Simulation summary

Within r2SCAN, ordered In₀.₅Al₁.₅O₃ (space group C2/m) is found to have a mass density of 4.516 g/cm3, an average nearest-neighbour interatomic distance of 1.827 Å, a lattice parameter along the a axis of 10.68 Å, a cell length b of 3.181 Å, a lattice parameter c of 6.639 Å and an angle β between the conventional lattice vectors a and c of 108.1 °.

Within HSE06, Cs₂Ba₂STe₂ (space group C2/m) (constrained to the Cs₂Pb₂STe₂ lattice) is found to have a calculated minimum direct band gap of 3.080 eV and a hole effective mass (harmonic mean over directions) of 1.793 mₑ.

ordered Sr₀.₂₅Ca₀.₇₅Cu (space group P3m1) was studied in MS-PBEl, where its volume per atom equals 28.3 Å^3/atom.

Within HSE06, In₄AlP₄As (space group R3m) (+2% biaxial strain in (112̄0), no Poisson relaxation) is found to have a calculated minimum direct band gap of 1.006 eV, an elastic strain energy of 10.10 meV per atom and an average in-plane normal stress (+ tensile, − compressive) of 3.117 GPa.

BaMg₂Si₂O₇ (space group C2/c) (uniaxial strain ∥ [100]: -2%) was studied in PBEsol, where its calculated E_gap equals 4.73 eV.

Within r2SCAN, Ba₂ZrO₂Se₂ (space group I4/mmm) (remark: doubtful) is found to have a me* of 0.57 mₑ.

Within LDA, monoclinic CBr₄ (at a pressure of 6 GPa) is found to have a calculated minimum direct band gap of 2.264 eV.

ZrTi₅AlAs₂ (space group Amm2) was studied in PBEsol, where its formation enthalpy equals -0.62 eV/atom.

Within AM05, SrZnO₂ (space group R3̄m) ((101̄0) in-plane biaxial strain of +2%) is found to have a hole effective mass (harmonic mean over directions) of 1.387 mₑ.

Within LDA, MgScSi₆ (space group P4/mmm) (remark: doubtful: it includes the strain energy of another functional's geometry) is found to have a formation enthalpy of -0.05 eV/atom.

Po₃Sb₂ (space group R3̄m) was studied in PET-MAD-S 1.6+D3(BJ) (machine-learned potential), where its wavenumber of the lowest-lying optical phonon at the Brillouin zone centre (negative if imaginary) equals 43.40 cm^-1.

Within PET-OMat-S (machine-learned potential), ordered Hf₀.₂Ti₀.₈N (space group Immm) (uniaxial strain ∥ [010]: +1%) is found to have an elastic strain energy of 1.353 meV per atom and an axial stress under uniaxial loading (tensile positive) of 4.285 GPa.